DFT results

- BrCuO2Sr2 [No. 166], substitutional cerium impurity at the strontium site (Ce_Sr): r²SCAN with HSE06 band edges (+2/+1) CTL above the VBM 1.06 eV, (+2/+1) CTL below the CBM 3.12 eV, (+1/0) CTL above the VBM 3.38 eV, (+1/0) CTL below the CBM 0.80 eV
- FrO8ScSe2 [No. 147], oxygen self-interstitial (O_i): HSE06 (+2/+1) CTL above the VBM 0.24 eV, (+2/+1) CTL below the CBM 5.97 eV, (+1/0) CTL above the VBM 1.29 eV, (+1/0) CTL below the CBM 4.93 eV, (0/−2) CTL above the VBM 4.29 eV, (0/−2) CTL below the CBM 1.93 eV
- AgCdCuSiTe4 [No. 82], silver monovacancy (V_Ag): HSE06 (0/−1) CTL above the VBM 0.04 eV, (0/−1) CTL below the CBM 1.13 eV
- AsBaLi [No. 187], substitutional potassium impurity at the barium site (K_Ba): r²SCAN+rVV10 with HSE06 band edges (0/−1) CTL above the VBM 0.01 eV, (0/−1) CTL below the CBM 1.21 eV
- orpiment (As2S3), substitutional germanium impurity at the arsenic site (Ge_As), site 4e at 0.38 0.18 0.01: HSE06 (+1/0) CTL above the VBM 1.00 eV, (+1/0) CTL below the CBM 1.72 eV, (0/−1) CTL above the VBM 1.10 eV, (0/−1) CTL below the CBM 1.62 eV
- Be5Te3Se2 [I-4m2], interstitial H: HSE06 (+1/−1) CTL above the VBM 0.89 eV, (+1/−1) CTL below the CBM 1.77 eV
- Ga2O3 [Pbcn], S on O's site, site 8d at 0.15 0.39 0.4: r²SCAN with HSE06 band edges (remark: further charges may be stable) (+4/+2) CTL above the VBM 1.47 eV, (+4/+2) CTL below the CBM 2.82 eV, (+2/0) CTL above the VBM 1.82 eV, (+2/0) CTL below the CBM 2.48 eV
- CdCu2SSe3Si [No. 8], substitutional nitrogen impurity at the sulfur site (N_S): r²SCAN with HSE06 band edges (0/−1) CTL above the VBM 0.09 eV, (0/−1) CTL below the CBM 1.58 eV
- NaO4RhZr [No. 74], substitutional nitrogen impurity at the oxygen site (N_O), site 8h at 0 0.05 0.25: r²SCAN with HSE06 band edges (+1/0) CTL above the VBM 0.84 eV, (+1/0) CTL below the CBM 2.24 eV, (0/−1) CTL above the VBM 1.80 eV, (0/−1) CTL below the CBM 1.28 eV
- cubic O3Y2 [No. 206], calcium–germanium complex (Ca_Y–Ge_Y): HSE06 (+2/+1) CTL above the VBM 0.54 eV, (+2/+1) CTL below the CBM 5.12 eV, (+1/0) CTL above the VBM 0.96 eV, (+1/0) CTL below the CBM 4.70 eV, (0/−2) CTL above the VBM 3.95 eV, (0/−2) CTL below the CBM 1.71 eV
- Al2GeSe [No. 122], substitutional nitrogen impurity at the selenium site (N_Se): HSE06 (0/−1) CTL above the VBM 0.05 eV, (0/−1) CTL below the CBM 1.76 eV
- cotunnite-type CaH2, substitutional magnesium impurity at the calcium site (Mg_Ca): HSE06 (+2/0) CTL above the VBM 1.15 eV, (+2/0) CTL below the CBM 2.91 eV